Calculated properties

HSE06 on r2SCAN geometries run on amorphous Ga2O3, O atom (bonded to 3 Ga; 1.53 Å from the defect) at interstitial H (charge -1; as a hydroxyl; nearest metals Ga at 2.4 Å, Ga at 2.4 Å, Ga at 2.6 Å, Ga at 2.6 Å and Ga at 2.6 Å) (remark: such values missed their lab check; a learned potential made the glass; metals trap two of the electrons; includes a lasting rearrangement of the glass) finished: nuclear quadrupole coupling constant C_Q of ¹⁷O = 4.02 MHz
HSE06 on r2SCAN+rVV10 geometries run on polar orthorhombic (Pca21) HfO2 with In on 6.25% of the cation sites and compensating vacancies on 1.56% of the O sites, clamped to the polar phase's (111) plane at +2% biaxial strain, in its own lowest orientation, one quasi-random Hf30In2O63 cell (remark: not checked against measurements) finished: energy above the polar Pca2_1 film = 0.0 meV per formula unit
HSE06 on r2SCAN geometries run on amorphous In-Zn mixed oxide with a molar In-to-Zn ratio of 1:2, Zn atom (bonded to 4 O; 2.55 Å from the defect) at interstitial H (charge -1; as a hydroxyl; nearest metals Zn at 2.3 Å, In at 2.4 Å, Zn at 2.5 Å, Zn at 2.6 Å and In at 3.1 Å) (remark: such values missed their lab check; a learned potential made the glass; it may ionize in a larger cell; metals trap two of the electrons, and in HSE06 such forms are almost never as stable as charge +1; includes a lasting rearrangement of the glass) finished: nuclear quadrupole coupling constant C_Q of ⁶⁷Zn = 24.7 MHz
r2SCAN on r2SCAN+rVV10 geometries run on clean (11-20) surface of the 4H polytype of SiC, C atom (bonded to H and 2 C, and to Si of the surface) of intact adsorbed acetylacetone (enol), surface coverage 0.93 nm⁻² (remark: at best metastable, as a reacted form is lower) finished: C Bader charge (ground state) = -0.67 e, final-state partial charge on C from Bader analysis, including the charge of the core hole = -1.26 e, screening electrons gained by the adsorbate with the core hole (Bader count, which overstates charge transfer) = 0.47
r2SCAN+rVV10 run on bare (111)-oriented Ir, band of the skeletal bend at C bonded to three C and Ru (the higher in wavenumber of 2 such; 2 modes per cell) at the reacting site after the step Ru(EtCp)2 → C14H17Ru* + H* (Ru(EtCp)2 dissociates at a C-H bond of an ethyl's CH3), simulation cell of 1.0 nm² (remark: the product may have lower forms) finished: band composition (share of the assigned motion) = 53 %
rev-vdW-DF2 run on amorphous SiO2 with 4.1 OH per nm², band of the Si-O stretch of OH bonded to Hf and Si (one mode per cell) at the reacting site after the step O-H* + HfCl4 → O-HfCl3* + HCl, 1.5 nm² cell (remark: such values missed their lab check in r2SCAN+rVV10; one small patch, and a learned potential made the glass; the product may have lower forms) finished: harmonic vibrational wavenumber ν̃ = 822 cm^-1
r2SCAN molecular dynamics run on uncovered Ru(0001) substrate, one impact of a neutral 35 eV Ar atom, normally incident, aimed 0.77 Å from a top-layer Ru atom and 1.30 Å from one 2.0 Å deep, substrate temperature 0 K, depths relative to the highest substrate atom, negative above it (remark: one trajectory, not a mean) finished: ΔPE at 1 fs = -0.03 eV, ΔPE at 6 fs = -0.02 eV, ΔPE at 11 fs = 0.16 eV, ΔPE at 16 fs = 1.34 eV, ΔPE at 21.4 fs = 10.51 eV, ΔPE at 25.3 fs = 20.91 eV
HSE06 hybrid DFT run on Si_2O≡Si• center near the interface in model 2 of HfO2/SiO2 on Si(001), 0.5 Å into the Si from interface 1, the upper (001) face of Si against SiO2, total charge 0, reaction: Si• + HF → Si-F + H (remark: one path at one site in one model; the released atom ends up bonded, not free; an end point may not be fully relaxed; not checked against measurements) finished: reverse activation energy = 2.98 eV
r2SCAN meta-GGA run on amorphous Ga-Zn mixed oxide with a molar Ga-to-Zn ratio of 1:2, O atom (bonded to 4 Zn at 1.86 to 2.08 Å), defect-free, melt-quenched sample 6 (remark: such values missed their lab check; a learned potential made the glass) finished: nuclear quadrupole coupling constant C_Q of ¹⁷O = 3.45 MHz, EFG asymmetry parameter η = 0.74
r2SCAN ΔSCF on r2SCAN+rVV10 geometries run on Si(100)-(2×1), with one F on each dimer atom, C atom (in C4F5; bonded to 2 F and C; C-F 1.31 Å, C-C 1.33 Å) of reacted hexafluorobutadiene (split into C4F5 (on Si) and F (on Si)), coverage 0.85 per nm² (remark: not checked against measurements; other products may be lower) finished: C 1s XPS chemical shift referenced to the C atom bonded to C and 2 F in the free C4F6 molecule = -1.23 eV, ΔBE_initial-state(C 1s) vs. C bonded to 2 F and C in C4F6(g) = 0.31 eV, final-state contribution to the C 1s core-level shift relative to C bonded to 2 F and C in gas-phase C4F6 = -1.54 eV
r2SCAN on r2SCAN+rVV10 geometries run on a-SiOₓ (x = 1.75, Si40O70 model), reaction Si-Si + NH3 → Si-NH2 + H-Si of one molecule with one Si-Si bond, selected typical bond: 2.35 Å, target Si coordination: 3 O and 1 Si, leaving Si coordination: 3 O and 1 Si, angles to the bond at the leaving atom: 102°, 103°, 132° (remark: not checked against measurements; the glass is a bond-switching model) finished: relative energy ΔE of the reactant complex (free gas + empty glass = 0) = -0.33 eV
GGA-PBEsol run on W at the Ir(111)/α-Al2O3(0001) coincidence interface with Al-terminated α-Al2O3, interfacial solute density of one atom per 0.77 nm², 3:1 surface cells in coincidence at 30°, Al2O3 side strained by -1.1% and -1.1% (remark: the same calculation in r2SCAN missed its lab check; an idealized interface, with no sites tried inside the Al2O3; the cell's two interfaces act on each other across the thin layer) finished: ΔW_sep per solute atom (Rice-Wang), solute on the Ir fracture surface, negative for embrittlement = 0.06 eV
r2SCAN meta-GGA run on amorphous Ga-Zn mixed oxide with a molar Ga-to-Zn ratio of 2:1, Zn atom (bonded to 4 O at 1.91 to 1.97 Å), defect-free, melt-quenched sample 3 (remark: such values missed their lab check; a learned potential made the glass) finished: nuclear quadrupole coupling constant C_Q of ⁶⁷Zn = 18.3 MHz, EFG asymmetry parameter η = 0.77
HSE06 on r2SCAN geometries run on amorphous In-Ga-Zn oxide (In:Ga:Zn = 3:1:2), O atom (bonded to 2 In, 1 Ga and 1 Zn; 3.56 Å from the defect) at an O vacancy (charge +2; the missing O was bonded to 4 In; nearest metals In at 2.3 Å, In at 2.4 Å, In at 2.5 Å, In at 2.6 Å and Ga at 3.5 Å) (remark: such values missed their lab check; a learned potential made the glass) finished: nuclear quadrupole coupling constant C_Q of ¹⁷O = 2.94 MHz
r2SCAN meta-GGA run on amorphous In-Ga-Zn oxide (In:Ga:Zn = 2:1:3), O atom (bonded to 4 In; to 3 In without the defect; 3.20 Å from the defect) at an O vacancy (charge 0; the missing O was bonded to 3 In and 1 Zn; nearest metals In at 1.7 Å, Zn at 1.9 Å, In at 2.5 Å, In at 2.6 Å and In at 3.2 Å) (remark: not checked against measurements; a learned potential made the glass; includes a lasting rearrangement of the glass; with the core hole its sign may differ) finished: initial-state O 1s core-level binding energy shift relative to the O average in the defect-free film = 0.10 eV, initial-state oxygen 1s core-electron binding energy minus that of the same atom without the defect = 0.34 eV
transition-state theory on RPBE with rev-vdW-DF2's prefactor run on a single Si adatom on bare RuAl(110) (remark: the same calculation in r2SCAN+rVV10 missed its lab check on barriers) finished: k_hop per path along the easiest direction (T = 25 °C) = 9.3e-08 s⁻¹, k_hop per path along the easiest direction (T = 100 °C) = 0.00099 s⁻¹, k_hop per path along the easiest direction (T = 250 °C) = 39 s⁻¹, k_hop per path along the easiest direction (T = 400 °C) = 14000 s⁻¹